{"formula": "Ti3Cu3O", "sg": "Fd-3m", "case": "C substituting for O, 1 in 4", "xc": "vdW-DF-cx", "remark": "doubtful: it includes the strain energy of another functional's geometry", "substitution energy [eV]": 3.6}
{"formula": "Mg3HfZr12", "sg": "P4/mmm", "case": "Cu substituting for Mg (Cu(Mg)) (site 1 of 2), 1 in 6", "xc": "SG4", "remark": "doubtful: it includes the strain energy of another functional's geometry", "substitution energy [eV]": 0.2}
{"formula": "Y2PdAg", "sg": "Fm-3m", "case": "Zn substituting for Ag (Zn(Ag)), 1 in 8", "xc": "HSE06", "substitution energy [eV]": -0.1}
{"formula": "Pd3Ni3GeSi2", "sg": "P31m", "case": "Co substituting for Si (Co(Si)), 1 in 6", "xc": "r²SCAN", "remark": "doubtful: it includes the strain energy of another functional's geometry", "substitution energy [eV]": 2.3}